Task: estimate the HSE06 result for interstitial F next to interstitial H in α-quartz SiO2 in P3221 (charge +1, spin 1/2, about C1 symmetry, nucleus: O with 2 Si at 1.60 to 1.63 Å, 2.45 Å from the atom with the most spin) (remark: HSE06, which gave the structure, may spread the hole too far).
Answer: p-orbital spin population in the atom's PAW sphere 0.058 electrons

Task: estimate the LAK on r2SCAN geometries result for an In atom (neighbours O at 2.14, 2.18, 2.18, 2.20 and 2.20 Å; nearest metal In at 3.26 Å; 4.83 Å from the defect) at an O vacancy (charge +1; the missing O was bonded to 2 In, 1 Ga and 1 Zn; nearest metals Ga at 2.1 Å, In at 2.2 Å, In at 2.5 Å, Zn at 2.5 Å and In at 3.5 Å) in a-InGaZnO (In:Ga:Zn = 5:1:3) (remark: not checked against measurements; a learned potential made the glass; the structure isn't a minimum in HSE06; it may ionize in a larger cell; the isotropic part lacks core polarization; this form is never the stable one in HSE06).
Answer: ¹¹⁵In hyperfine tensor average (Axx + Ayy + Azz)/3 110 MHz, ¹¹⁵In hyperfine coupling tensor principal component (smallest in magnitude) 108 MHz, ¹¹⁵In hyperfine coupling tensor principal component (intermediate in magnitude) 109 MHz and largest-magnitude eigenvalue of the In-115 hyperfine matrix 114 MHz

Task: estimate the TASK result for oxygen vacancy near the Al₂O₃/GaN(0001) interface (a-Al₂O₃/GaN(0001̄) N-face, interface 2, 2.9 Å into the a-Al₂O₃, site bonded to 3 Al) (remark: one site in one model; a metastable level in HSE06; includes a wider rearrangement of the stack; a lower structure may be missing; the same calculation in HSE06 missed its lab check).
Answer: energy of the +2/+1 transition level relative to the valence-band edge of GaN 1.45 eV

Task: estimate the r²SCAN result for the hydrogen interstitial (Hᵢ) in IrAl in Pm3̄m (in equilibrium with H₂ at 1 bar, compound phases excluded) (remark: not checked against measurements; the real crystal is probably full of vacancies, unlike this ideal one).
Answer: base-10 logarithm of the solid solubility of hydrogen at 100 °C in atoms per matrix atom -26.4, base-10 logarithm of the solid solubility of hydrogen at 400 °C in atoms per matrix atom -16.1 and base-10 logarithm of the solid solubility of hydrogen at 800 °C in atoms per matrix atom -11.3

Q: What does a collision-limit estimate on ωB97M(2)//PBE0-D3(BJ) give for the gas-phase reaction TeMeEt → TeMe + Et (remark: not checked against measurements; spin-orbit coupling is treated only roughly)?
A: The upper bound on log10(k∞/s⁻¹) at 200 °C is -5.4, the upper bound on log10(k∞/s⁻¹) at 300 °C is -1.2 and the upper bound on log10(k∞/s⁻¹) at 400 °C is 1.7.

Task: estimate the HSE06 result for molecular N₂ trapped interstitially in an amorphous In/Ga/Zn oxide, In:Ga:Zn = 2:3:1 (EF at the CBM, relative to N₂ gas) (remark: a learned potential made the glass; not checked against measurements; without dispersion).
Answer: standard deviation of the defect formation energy over void-adjacent sites (q = 0) 0.50 eV

Q: What does r²SCAN give for monoclinic (P21/c) HfO2 with Y on 6.25% of the cation sites and F on 3.12% of the anion sites (stress-free, one quasi-random Hf30Y2O62F2 cell) (remark: not checked against measurements)?
A: The direction-averaged optical permittivity is 4.45.

Q: What does scalar-relativistic r2SCAN give for a free pair of neutral strontium and tin atoms (lowest electronic state identified)?
A: The HOMO eigenvalue at an interatomic distance of 2.2 Å is -3.46 eV, the HOMO eigenvalue at an interatomic distance of 2.4 Å is -3.08 eV, the HOMO eigenvalue at an interatomic distance of 2.6 Å is -3.59 eV and the HOMO eigenvalue at an interatomic distance of 2.8 Å is -3.72 eV.

Task: estimate the HSE06 result for the oxygen self-interstitial (Oᵢ) in monoclinic hafnia in P2₁/c (charge -1, spin 1/2, about C1 symmetry, nucleus: Hf with 8 O at 2.05 to 2.37 Å, 2.35 Å from the atom with the most spin) (remark: this charge is never the stable one).
Answer: local spin population from Voronoi analysis -0.004 electrons and Nd↑ − Nd↓ in the atom's PAW sphere -0.004 electrons

Task: estimate the RPBE//rev-vdW-DF2 result for the elementary step cyclo[CH₂CH₂CHCHCH₂CHCHCH]* → cyclo[CH₂CHCHCHCH₂CHCHCH]* + H* on the Rh(111) surface.
Answer: reaction barrier measured from the adsorbed reactant 0.55 eV

Task: estimate the HISS + transition-state theory with a kT/h prefactor result for oxygen vacancy near the a-HfO₂/a-InGaZn₄O₇ interface (0.2 Å into the amorphous HfO2 from interface 1, total charge +1, reaction: H in the O vacancy → the vacancy + H on a nearby anion) (remark: one path at one site in one model; not checked against measurements).
Answer: log10(kf/s⁻¹) with zero-point energy correction at 125 °C -17.7 and log10(kf/s⁻¹) with zero-point energy correction at 400 °C -5.0

Q: What does rev-vdW-DF2 give for CH3C(O)NCH adsorbed on Co(0001) (remark: this method missed its lab check)?
A: The formation energy referenced to gas-phase CH₄, NH₃, H₂O and H₂ is 3.22 eV.

Task: estimate the r2SCAN+rVV10 result for a surface O atom (bonded to Ir, and to C of the adsorbate; 0.7 Å above the adsorbate-free surface's top heavy atom) beside reacted Mo(CO)6 (split into C5MoO5 (on Ir and O) and CO (on Ir)) on Ir(111) with a quarter monolayer of O adsorbed at fcc hollows in a (2×2) pattern (surface coverage 0.98 nm⁻²) (remark: other products may be lower).
Answer: length of the O–Ir bond 2.06 Å and O–C bond length to the adsorbate 1.27 Å

Q: What does harmonic transition-state theory on optB88-vdW//rev-vdW-DF2 give for scission of surface-bound Co(CO)(NO) into surface-bound Co(CO) and NO on the Co/Si termination of CoSi₂(110) (remark: the same calculation in rev-vdW-DF2 missed its lab check on barriers)?
A: The log10 of the forward rate constant in s⁻¹ at 200 °C is 11.4, the log10 of the forward rate constant in s⁻¹ at 300 °C is 11.6, the log10 of the forward rate constant in s⁻¹ at 400 °C is 11.8 and the log10 of the reverse rate constant in s⁻¹ at 300 °C, per site at unit coverages is 3.7.

Q: What does RPBE//rev-vdW-DF2 give for ZnF₂ on Mo(110) (remark: the same calculation in rev-vdW-DF2 missed its lab check; an adsorbate has partly split; some starts fell apart, so it may be short-lived)?
A: The adsorption energy E_ads (negative = bound) is -1.88 eV and the formation energy relative to Zn(s), HF(g) and H₂(g) is -1.72 eV.

Q: What does LDA give for a 5-layer stack of H-MoTe2 in AbA BcB AbA BcB AbA stacking (sites lettered from the bottom, anions in capitals) (remark: not checked against measurements)?
A: The van der Waals gap between the facing atomic planes of layers 1 and 2 from the bottom is 3.331 Å, the van der Waals gap between the facing atomic planes of layers 2 and 3 from the bottom is 3.343 Å, the van der Waals gap between the facing atomic planes of layers 3 and 4 from the bottom is 3.343 Å and the van der Waals gap between the facing atomic planes of layers 4 and 5 from the bottom is 3.331 Å.

Task: estimate the r²SCAN result for diffusion of the Si vacancy along the (111) twin boundary in MnP-type NiSi (remark: not checked against measurements).
Answer: energy barrier to migration along [11̄0] 1.52 eV, migration energy in the plane, orthogonal to [11̄0] 1.52 eV, lowest-direction migration energy relative to bulk 0.56 eV and migration barrier in the easiest direction minus the bulk's, plus the segregation energy 0.36 eV

Q: What does DD-PBE0 on HSE06 geometries give for a complex of fluorine replacing oxygen and a vacant oxygen site (F_O–Va_O) in monoclinic zirconium dioxide in P2₁/c (charge 0, spin 1/2, on the O site with 4 Zr at a mean 2.21 Å and the O site with 3 Zr at a mean 2.09 Å, about C1 symmetry, nucleus: Zr with 7 O at 2.04 to 2.29 Å, 5.81 Å from the atom with the most spin)?
A: The local spin population from Voronoi analysis is 0.008 electrons.

Task: estimate the r²SCAN result for low-density amorphous InGaZnO₄ (4.75 g/cm³) with one O atom replaced by N (charge +1, as N bonded to an O, with O bonded to Ga at 1.87 Å, In at 2.20 Å, and N bonded to Ga at 1.96 Å, Zn at 1.98 Å, In at 2.31 Å) (remark: a learned potential made the glass).
Answer: oxygen–nitrogen bond length 1.506 Å, highest harmonic vibrational frequency of the defect atoms (host fixed) 823 cm⁻¹, Bader charge on that O atom -0.93 e and Bader charge on that N atom -0.87 e

Task: estimate the PBEsol result for chemical (antisite) disorder in Ru₂Al₃ in I4/mmm (degree of long-range order η = 0.50, 1 for perfect order, 0 for a random alloy) (remark: a cell changed shape, which a film might not allow).
Answer: shortest Ru–Ru distance 2.45 Å, shortest Ru–Al distance 2.37 Å and shortest Al–Al distance 2.51 Å

Q: What does r²SCAN give for hafnium replacing aluminum (Hf_Al) in alpha-aluminum oxide in R3̄c?
A: The nearest-neighbor Hf-O distance (charge state 0) is 2.01 Å, the Hf off-site displacement, q = 0 is 0.18 Å, the nearest-neighbor Hf-O distance (charge state -1) is 2.01 Å, the Hf off-site displacement, q = -1 is 0.28 Å, the nearest-neighbor Hf-O distance (charge state -2) is 2.02 Å and the Hf off-site displacement, q = -2 is 0.29 Å.

Q: What does ωB97M-V//ωB97X-D3(BJ) give for dissociative electron attachment to gas-phase CH₃I yielding CH₂I⁻ + H (remark: not checked against measurements)?
A: The 0 K thermochemical threshold energy is 3.17 eV.

Q: What does rev-vdW-DF2 give for O₂* dissociation to 2 O* on Ru(0001) pre-covered with 11.8 O atoms/nm² (slab cell with a surface area of 1.02 nm²) (remark: this method missed its lab check on clean surfaces' barriers)?
A: The reaction barrier measured from the adsorbed reactant is 0.16 eV and the Ea,rev (from separately adsorbed products) is 2.82 eV.

Q: What does HISS give for H_i defect in amorphous In-Ga oxide, cation ratio In:Ga = 1:1 (remark: a learned potential made the glass; not checked against measurements; only 9 of 32 sites gave a value; in r2SCAN it would probably ionise first at some sites; a larger cell would probably lower r2SCAN's barrier at some sites)?
A: The inter-site standard deviation of the lowest single-step barrier, metal-bound H to hydroxyl, charge -1 is 0.47 eV.